First-principles data

With r²SCAN+rVV10, we obtain for the reaction PH3(g) + CH3* → PH2* + CH4(g) (exchange with a surface group; the molecule's H atom bonds to the surface group's C atom, and the rest of the molecule stays on the surface) at a surface Ga atom on otherwise clean GaAs(110) surface (H* on an As next to the site, 1.35 nm² cell) a Bader atomic charge Q(Ga) of the reacting atom in the transition-state structure of 0.89 e, a Bader atomic charge Q(C) of the reacting atom in the transition-state structure of -0.46 e, a Bader atomic charge Q(P) of the reacting atom in the transition-state structure of 0.81 e and a Bader atomic charge Q(H) of the reacting atom in the transition-state structure of 0.21 e.
Calculations on the reaction OH* → O* + H* (decomposition of an adsorbed fragment; the group's H moves to a surface N atom that is three or more bonds from its site, and its O atom bonds to a surface Ga atom that is two bonds from its site) at two bonded surface atoms (Ga-OH and N-H) on otherwise clean GaN(10-10) surface (1.32 nm² supercell) with r²SCAN+rVV10 yield a Bader atomic charge Q(Ga) of the reacting atom in the transition-state structure of 1.58 e, a Bader atomic charge Q(N) of the reacting atom in the transition-state structure of -1.53 e, a Bader atomic charge Q(O) of the reacting atom in the transition-state structure of -1.23 e and a Bader atomic charge Q(H) of the reacting atom in the transition-state structure of 0.48 e.